Calculated properties

* tetragonal YNbO4, titanium substituting for niobium (TiNb), at the allowed chemical potentials that minimize its formation energy: r²SCAN with HSE06 band edges (remark: further charges may be stable) defect formation energy with EF halfway between the VBM and CBM -0.03 eV
* Bi2WO4(TeO3)2 (space group C2/c), lead substituting for bismuth (PbBi), at the allowed chemical potentials that minimize its formation energy: r²SCAN+rVV10 with HSE06 band edges (remark: further charges may be stable) defect formation energy with EF halfway between the VBM and CBM 0.15 eV
* Ca2SnO4 (space group Pbam), antimony substituting for tin (SbSn), at the allowed chemical potentials that minimize its formation energy: r²SCAN with HSE06 band edges defect formation energy with EF halfway between the VBM and CBM -1.02 eV
* MgCd3S4 (space group P-43m), interstitial Cd, in the growth that favours it most: r²SCAN+rVV10 with HSE06 band edges (remark: further charges may be stable) defect formation energy with EF halfway between the VBM and CBM 0.64 eV